{"compound": "charge-compensated V-doped polar orthorhombic ZrO2 (Pca2_1) with V on 12.5% and vacancies on 3.12% of the cation sites", "system": "stress-free, one quasi-random Zr27V4O64 cell, uniform polarization reversal with the polar and spacer layers swapping roles", "method": "r2SCAN+rVV10", "mean anion shift relative to the cation sublattice [Å]": 0.460, "effective anion charge averaged over the switching path [e]": -1.95}
{"compound": "amorphous InGaZnO4 of low density (5.53 g/cm³)", "system": "O atom (bonded to 2 Ga and 1 Zn; 3.46 Å from the defect) at interstitial H (charge +1; as a hydroxyl; nearest metals Zn at 2.4 Å, Ga at 2.6 Å, Ga at 2.6 Å, In at 3.1 Å and Zn at 3.2 Å)", "method": "LAK on r2SCAN geometries", "remark": "such values missed their lab check; a learned potential made the glass", "C_Q(¹⁷O) [MHz]": -4.93}
{"compound": "bcc Mo(110) / Si-terminated fluorite NiSi2(111) junction", "system": "listed from the bottom up, matched at 15:8 surface cells, strained by up to 1.7%, each crystal's close-packed rows turned from the last one's by 5°", "method": "r2SCAN + Landauer transport", "remark": "this method missed its lab check on sharp joins of pure metals; an idealized interface", "AR [fΩ m²]": 2.22, "mean reflection coefficient for electrons arriving from the bottom Mo layer [%]": 76.3, "mean electron reflection probability, upper NiSi2 side [%]": 48.4, "Landauer conductance divided by cross-sectional area [×10¹⁵ S/m²]": 0.2814}
{"compound": "dichloro(tetramethylethylenediamine)cobalt adsorbed on α-cristobalite SiO2(101) with 4.9 single silanols per nm²", "system": "coverage 0.61 per nm², intact", "method": "r2SCAN+rVV10", "surface deformation energy [eV]": 0.48, "molecular deformation energy on adsorption [eV]": 0.17, "interaction energy of the deformed adsorbate and surface [eV]": -1.94, "E_ads,nl (nonlocal dispersion part of the adsorption energy) [eV]": -0.44}
{"compound": "the gas-phase dissociative electron attachment e⁻ + HfH(iPr)3 → HfH(iPr)2⁻ + iPr", "method": "ωB97M-V//ωB97X-D3(BJ)", "remark": "not checked against measurements", "thermochemical threshold at 0 K [eV]": 2.87}
{"compound": "polar orthorhombic (Pca21) ZrO2 with La on 3.12% of the cation sites, Y on 3.12% of the cation sites and compensating vacancies on 1.56% of the O sites", "system": "stress-free, one quasi-random Zr30LaYO63 cell, single domain, axis 1 the long one and 3 along the polarization as counted from fluorite", "method": "r2SCAN+rVV10", "piezoelectric tensor component e33 at fixed internal coordinates [C m⁻²]": 0.61, "ion-relaxation contribution to e33 [C m⁻²]": -2.32, "clamped-ion elastic stiffness C33 [GPa]": 409}
{"compound": "single adsorbed Ru atom at a B step on Ru(0001) with a triangular microfacet and an ordered Mg in every third edge site", "method": "transition-state theory on PBEsol", "remark": "the same calculation in r2SCAN+rVV10 missed its lab check on barriers; the adatom is metastable, as it's lower once it enters or rearranges the surface; functionals disagree on its spin; the added element's arrangement is assumed; the prefactor is assumed, and may be tenfold off", "frequency per pathway of exchange descent at the step edge at 25 °C [s⁻¹]": 750, "frequency per pathway of exchange descent at the step edge at 100 °C [s⁻¹]": 65000, "frequency per pathway of exchange descent at the step edge at 250 °C [s⁻¹]": 1.1e+07, "frequency per pathway of exchange descent at the step edge at 400 °C [s⁻¹]": 1.8e+08}
{"compound": "gaseous Cp", "system": "name: cyclopentadienyl radical", "method": "r2SCAN-D4//ωB97X-D3(BJ)", "adiabatic ionization energy [eV]": 8.20}
{"compound": "nitrogen–barium neutral-atom pair in isolation", "system": "lowest electronic state found", "method": "scalar-relativistic r2SCAN", "ΔE from the lowest to the next-lowest electronic configuration found at R = 0.4 Å [eV]": 0.25, "ΔE from the lowest to the next-lowest electronic configuration found at R = 0.45 Å [eV]": 0.38, "ΔE from the lowest to the next-lowest electronic configuration found at R = 0.5 Å [eV]": 0.74}
{"compound": "Si(OEt)4 adsorbed on hydroxylated bixbyite Y2O3(111), with 3.1 bridging OH per nm²", "system": "coverage 0.52 per nm², intact", "method": "r2SCAN+rVV10", "surface deformation energy [eV]": 0.49, "molecular deformation energy on adsorption [eV]": 2.56, "interaction energy of the deformed adsorbate and surface [eV]": -5.67, "E_ads,nl (nonlocal dispersion part of the adsorption energy) [eV]": -0.75}
{"compound": "Si0.5Ge0.5(100)-(2×1), with one H on each dimer atom", "system": "C atom (in C2H5O; bonded to 3 H and C) of reacted MeCHO (turned into C2H5O (with H from the slab, on Si)), coverage 0.82 per nm²", "method": "r2SCAN ΔSCF on r2SCAN+rVV10 geometries", "remark": "one random arrangement of the alloy; other products may be lower", "C 1s core ionization energy (relative to the vacuum level of the surface with no adsorbate, calibrated using one experimental peak) [eV]": 289.64}
{"compound": "wet-chemical scission of the organosilicate low-k model compound Si(CH3)(OH)2–OSiH3 at its Si–O bond by two molecules of HF in aqueous medium", "system": "3 further explicit waters, etchant at 1 mol/L, its parts already together, associative path", "method": "ωB97M-V/C-PCM//B3LYP-D4", "remark": "this method missed its lab check", "ΔG of the reactant complex vs. separated reactants (25 °C) [kJ mol⁻¹]": 33.0, "free energy of the Si–F bond-forming transition state TS1 relative to the isolated reactants at 25 °C [kJ mol⁻¹]": 77.9, "ΔG for forming the first intermediate, an adduct, from the separate reactants at 25 °C [kJ mol⁻¹]": 59.0, "free energy of the second transition state (3 hydrogen transfers) with respect to the isolated reactants at 25 °C [kJ mol⁻¹]": 68.0, "second-intermediate free energy referenced to the free reactants (adduct, 25 °C) [kJ mol⁻¹]": 47.0, "relative free energy of the product complex (PC) at 25 °C, with the sum of the isolated reactants set to zero [kJ mol⁻¹]": 14.2}